DFT results

Q: What does r²SCAN give for the 99Ru Mössbauer resonance in RuRh4Al5 [P4/mmm]?
A: The isomer shift against Ru metal (Ru) is -0.41 mm/s, the quadrupole coupling (Ru) is 0.40 mm/s, the field gradient Vzz (Ru) is 5.18 ×10²¹ V/m² and the field gradient's asymmetry (Ru) is 0.00.

Q: What does r²SCAN give for the 99Ru Mössbauer resonance in Y2RuIr3P4 [P-4m2]?
A: The isomer shift against Ru metal (Ru) is -0.53 mm/s, the quadrupole coupling (Ru) is -0.44 mm/s, the field gradient Vzz (Ru) is -5.70 ×10²¹ V/m² and the field gradient's asymmetry (Ru) is 0.00.

Q: What does r²SCAN give for the 99Ru Mössbauer resonance in BaSrRuO4 [I4mm]?
A: The isomer shift against Ru metal (Ru) is -0.32 mm/s, the quadrupole coupling (Ru) is -0.32 mm/s, the field gradient Vzz (Ru) is -4.18 ×10²¹ V/m² and the field gradient's asymmetry (Ru) is 0.00.

Task: estimate the r²SCAN result for the 99Ru Mössbauer resonance in La6Ru2Ge [C2/c].
Answer: isomer shift against Ru metal (Ru) 0.13 mm/s, quadrupole coupling (Ru) 1.01 mm/s, field gradient Vzz (Ru) 13.0 ×10²¹ V/m² and field gradient's asymmetry (Ru) 0.08

Q: What does r²SCAN give for the 99Ru Mössbauer resonance in SnRuSe [P21/c]?
A: The isomer shift against Ru metal (Ru) is -0.49 mm/s, the quadrupole coupling (Ru) is 0.31 mm/s, the field gradient Vzz (Ru) is 4.06 ×10²¹ V/m² and the field gradient's asymmetry (Ru) is 0.49.

Task: estimate the r²SCAN result for the 99Ru Mössbauer resonance in RuCd2H6 [Fm-3m].
Answer: isomer shift against Ru metal (Ru) -0.20 mm/s and quadrupole coupling (Ru) 0.00 mm/s

Task: estimate the r²SCAN result for the 99Ru Mössbauer resonance in L21 Ru2FeSn.
Answer: isomer shift against Ru metal (Ru) -0.58 mm/s and quadrupole coupling (Ru) 0.00 mm/s

Task: estimate the r²SCAN result for the 99Ru Mössbauer resonance in Ca2NiRuO6 [C2/m].
Answer: isomer shift against Ru metal (Ru) 0.23 mm/s, quadrupole coupling (Ru) 0.32 mm/s, field gradient Vzz (Ru) 4.09 ×10²¹ V/m² and field gradient's asymmetry (Ru) 0.22